{"compound": "β-Si3N4(0001) with 6.0 × 10¹⁴ cm⁻² OH and 6.0 × 10¹⁴ cm⁻² NH", "system": "reaction [C4H12NSi]* + Ru(tmm)(CO)3 → [C4H12NSi]Ru(tmm)(CO)2* + CO (Ru(tmm)(CO)3 = tricarbonyl(trimethylenemethane)ruthenium) at a full inhibitor layer of bis(dimethylamino)dimethylsilane (bound by SiMe2(NMe2)2 + H* → SiC4H12N* + C2H7N; 2.0 per nm²), cell footprint 1.50 nm²", "method": "r2SCAN+rVV10", "remark": "not checked against measurements; the slab has a lower form", "reaction energy to the adsorbed products, relative to the separated reactants [eV]": 0.81, "reaction energy including product desorption, relative to the separated reactants [eV]": 0.95}
{"compound": "the reaction COOH* → CO2* + H* on Al/Ir-terminated IrAl(110)", "method": "RPBE//rev-vdW-DF2", "remark": "not checked against measurements", "reaction energy relative to isolated adsorbed species, without coadsorbate interactions [eV]": 0.23}
{"compound": "fluorinated β-Ga2O3(010) with 11.6×10¹⁴ F/cm²", "system": "ligand transfer F* + BCl3 → Cl* + BFCl2, which hands Cl to a top Ga atom (originally bonded to 3 F and 2 O; already with 2 Cl in place of as many F), simulation cell with a 1.37 nm² cross-section parallel to the surface", "method": "HSE06-D3(BJ)//r2SCAN+rVV10", "remark": "not checked against measurements; the ligand ends on another atom; the surface is metastable, as it has a lower form", "reaction energy at infinite separation of both reactants and products [eV]": -0.99}
{"compound": "Co(CH3C(O)CHC(CH2)O)(acac)* dissociation into Co(acac)* and CH3C(O)CHC(CH2)O* on Co/Si-terminated CoSi(100)", "system": "acac: acetylacetonate", "method": "RPBE//rev-vdW-DF2", "remark": "this method puts whole depositions too far uphill", "reaction energy relative to isolated adsorbed species, without coadsorbate interactions [eV]": -0.84}
{"compound": "reaction (MeCp)* + O* → cyclo[C(CH2)CHCHCHCH]* + OH* on Ir(211)", "method": "RPBE//rev-vdW-DF2", "remark": "not checked against measurements", "reaction energy relative to isolated adsorbed species, without coadsorbate interactions [eV]": -0.01}
{"compound": "reaction Ti(CH3CH(CH3)O)3(NH)* + H* → Ti(CH3CH(CH3)O)2(NH)* + CH3CH(CH3)OH* on N/Ti-terminated TiN(100)", "method": "RPBE//rev-vdW-DF2", "remark": "this method puts whole depositions too far uphill", "reaction energy relative to isolated adsorbed species, without coadsorbate interactions [eV]": 0.50}
{"compound": "model native oxide of Cu: Cu2O(100), bridging OH coverage 5.6 per nm²", "system": "reaction Ta(NMe2)5 → Ta(NMe2)4* + NMe2* (with further changes of bonds; Ta(NMe2)5 = pentakis(dimethylamido)tantalum), cell footprint 1.43 nm²", "method": "r2SCAN+rVV10", "remark": "not checked against measurements; other bonds change too", "ΔE, separated reactants → adsorbed products, annealed surface [eV]": -2.03}
{"compound": "Al(CH3)3(a) + RuOF4(a) → Al(CH3)3F(a) + RuOF3(a) on a Ru(0001) surface", "method": "optB88-vdW//rev-vdW-DF2", "remark": "this method puts whole depositions too far uphill; a bond is so stretched that an adsorbate may be little more than its pieces; a pose with a barely broken bond is lower", "reaction energy relative to isolated adsorbed species, without coadsorbate interactions [eV]": -1.84}
{"compound": "SiF2* dissociation to SiF* + F* on the NiSi(111) surface exposing both Ni and Si", "method": "r2SCAN+rVV10//rev-vdW-DF2", "remark": "not checked against measurements", "reaction energy relative to isolated adsorbed species, without coadsorbate interactions [eV]": -0.83}
{"compound": "bond scission of adsorbed CH2C(O)CHC(O)O that gives CH2C(O)CHCO* and O* on copper (111)", "method": "r2SCAN+rVV10//rev-vdW-DF2", "remark": "not checked against measurements", "reaction energy relative to isolated adsorbed species, without coadsorbate interactions [eV]": 1.20}
{"compound": "breakup of surface-bound SiH3 into an adsorbed SiH2 fragment and one hydrogen adatom on the scandium/silicon-terminated (010) face of ScSi (c the shortest axis, b the longest)", "method": "RPBE//rev-vdW-DF2", "remark": "not checked against measurements; the program warned about an electronic state", "reaction energy relative to isolated adsorbed species, without coadsorbate interactions [eV]": -0.03}
{"compound": "vitreous SrTiO3", "system": "reaction Sr-O + H2O → Sr-OH + H-O of one molecule with one Sr-O bond, for one 2.76 Å bond chosen for a low-energy transition state, attacked Sr bonded to 7 O, leaving O bonded to 2 Ti and 2 Sr at 93°, 95° and 135° to that bond", "method": "r2SCAN on r2SCAN+rVV10 geometries", "remark": "the same calculation in r2SCAN+rVV10 missed its lab check on reaction energies; a learned potential made the glass; other bonds change too; the search is unsure in glasses with a metal; the attacked bond doesn't fully break", "product-state energy with the free molecule plus empty glass as the zero of energy (negative = more stable) [eV]": -0.58}